First-principles data

AuYSrSe3 in P21/m, (010)-oriented surface, film 8.2 angstroms in thickness by optB88-vdW (remark: doubtful: it includes the strain energy of another functional's geometry) -> specific surface energy 0.7 J/m2
Ga2NiV in P4/mmm by DFT (PBEsol) -> density of states N(E) averaged over approximately E_F ± 0.2 eV 0.530 states/eV per atom, ⟨v_F⟩ 3.415 10⁵ m/s, Hill-averaged shear modulus G_H 66.46 GPa, isotropic Young's modulus in the Voigt–Reuss–Hill (VRH) scheme 176.7 GPa, C11 270.0 GPa, C12 94.34 GPa
Al6AuPd5 in P2/m by r2SCAN meta-GGA -> volume per atom 14 Å^3/atom
Sn7Ir3 in Im-3m, platinum on the iridium site, 1 of 12 replaced by DFT (PBEsol) -> ΔE_sub 0.2 eV
Sn2Zr4CN in P-3m1, (11-20)-oriented surface, film 5.0 angstroms in thickness by DFT (PBEsol) -> density of states N(E) averaged over approximately E_F ± 0.2 eV 0.706 states/eV per atom
AlMn3Nb2 in P63/mmc by PET-OMat-S (machine-learned potential) -> E_f -0.3 eV atom⁻¹
SnIn2Ag5 in Pmmm, neutral vacant silver site (site 2 of 4), supercell of 32 atoms by DFT (PBEsol) (remark: doubtful: the k-mesh, or the interpolation on it, may be too coarse) -> density of states N(E) averaged over approximately E_F ± 0.4 eV 0.332 states/eV per atom
SnLaSe in I4/mmm by PET-OMAD-S (machine-learned potential) (remark: without LO-TO splitting) -> ω_max(Γ) 140 1/cm
NbN (niobium(III) nitride) in P-62m, neutral nitrogen interstitial, supercell of 36 atoms by HSE06 hybrid DFT -> density of states N(E) averaged over approximately E_F ± 0.4 eV 0.075 states/eV per atom
PdNiCu in I4mm, (110) surface, 7.5 Å film by EAM (force field) -> specific surface energy 1.6 J/m2
ScTi3In3 in P63/m, (0001) surface, 9.4 Å film by DFT (PBEsol) -> density of states N(E) averaged over approximately E_F ± 0.2 eV 1.257 states/eV per atom
ordered Ba0.75Sr0.25Au in Im-3m, neutral vacant gold site, supercell of 32 atoms by r2SCAN meta-GGA -> avg. 1NN radial relaxation around the defect (+ outward, − inward) 0.049 Å, maximum host-atom displacement 0.087 Å
Ca2Y4AlGaO2 in I4/mmm by HISS -> aggregate shear-wave velocity V_S 3.683 km/s, Θ_D (elastic) 439.0 K
ScKSe2 in R3m, (11-20)-oriented surface, film 9.8 angstroms in thickness by mBEEF (remark: doubtful: it includes the strain energy of another functional's geometry) -> specific surface energy 0.5 J/m2
LaMg3Ca2 in P4/mmm, (110)-oriented surface, film 11.0 angstroms in thickness by HSE12s (remark: doubtful: it includes the strain energy of another functional's geometry) -> specific surface energy 0.6 J/m2
ordered Cs0.25K0.75Au in Im-3m by DFT (PBEsol) -> Hill-averaged shear modulus G_H 9.24 GPa, isotropic Young's modulus in the Voigt–Reuss–Hill (VRH) scheme 23.54 GPa, highest zone-center phonon frequency of the computed cell 114.4 1/cm, energy of mixing ΔE_mix (reference states: CsAu and KAu, both in space group Pm-3m) 18.07 meV/atom, Poisson's ratio (Voigt–Reuss–Hill average) 0.275, speed of sound (longitudinal, polycrystalline) 2.073 km/s
Co6TaZrSc4 in I4/mmm by HSE06 hybrid DFT -> density of states N(E) averaged over approximately E_F ± 0.4 eV 0.339 states/eV per atom, spin polarization ratio near the Fermi energy 32.51 %, largest local magnetic moment (spin contribution) 1.609 μ_B, energy of mixing ΔE_mix (reference states: Sc2ZrCo3 and Sc2TaCo3, both in space group P4/mmm) 3.682 meV/atom
BiSnLa6 in P4/mmm, neutral vacant lanthanum site (next to 4 Bi and 8 La), supercell of 32 atoms by r2SCAN+SOC -> density of states N(E) averaged over approximately E_F ± 0.4 eV 1.213 states/eV per atom
Pd2Sn in P-62m, (10-10) surface, 19.2 Å film by r2SCAN+SOC -> density of states N(E) averaged over approximately E_F ± 0.2 eV 0.297 states/eV per atom
CoV3 in Pm-3n, chromium on the vanadium site, 1 of 24 replaced by r2SCAN meta-GGA -> density of states N(E) averaged over approximately E_F ± 0.4 eV 0.997 states/eV per atom
AgFrGeF6 in P312, neutral silver interstitial, supercell of 27 atoms by HSE06 hybrid DFT -> calculated largest gap near E_F 2.674 eV, calculated highest occupied to lowest unoccupied eigenvalue gap 0.835 eV, total spin moment per cell 1 μ_B, largest local magnetic moment (spin contribution) 0.328 μ_B
Bi3SbS2Se2Te2 in Pm by rev-vdW-DF2 -> E_f -0.3 eV atom⁻¹
SnInAg14 in P4/mmm, neutral interstitial argon atom, supercell of 32 atoms by DFT (PBEsol) -> density of states N(E) averaged over approximately E_F ± 0.4 eV 0.274 states/eV per atom
Bi2ZnSr in I4/mmm, neutral vacant strontium site, supercell size: 32 atoms, reference: pure elements by DFT (PBEsol) (remark: doubtful: it relaxed to a cell whose proportions differ from the given one's by over 8%) -> formation energy E_f 2.8 eV
Na4HgP2 in R-3m, (11-20) surface, 5.0 Å film by HSE06@PBE -> E_vac − E_CBM 2.0 eV
GaZn2Sc3 in P-3m1, zirconium on the scandium site (8-fold site), 1 of 18 replaced by HSE06 hybrid DFT -> density of states N(E) averaged over approximately E_F ± 0.4 eV 0.490 states/eV per atom
Pt5Co3 in P4/mmm by r2SCAN+SOC -> net spin moment 1.0 Bohr magnetons per atom
ScNbO4 (scandium orthoniobate) in Pnc2, antimony on the niobium site, 1 of 8 replaced by DFT-LDA (remark: doubtful: it includes the strain energy of another functional's geometry) -> ΔE_sub 5.6 eV
RuMnNbTi in P4mm, (110)-oriented surface, film 19.3 angstroms in thickness by HSE06 hybrid DFT -> WF 4.5 eV
Ni4SrO8 in R-3m, silicon on the nickel site (site 1 of 2), 1 of 8 replaced by PBEsol+DMFT -> long-time d-shell moment in the paramagnet (maximum over sites) 1.679 μ_B, instantaneous d-shell moment (maximum over sites) 1.772 μ_B
ZnO (zinc monoxide) in P3m1, neutral vacant oxygen site (site 1 of 6), supercell of 36 atoms by rev-vdW-DF2 -> calculated largest gap near E_F 1.117 eV, calculated highest occupied to lowest unoccupied eigenvalue gap 1.117 eV [experimental value: undoped ZnO (hexagonal): band gap = 3.2 eV (300 K, direct)]
NiPdPtCo in I-4m2, (100)-oriented surface, film 7.5 angstroms in thickness by BLYP -> net spin moment 0.9 Bohr magnetons per atom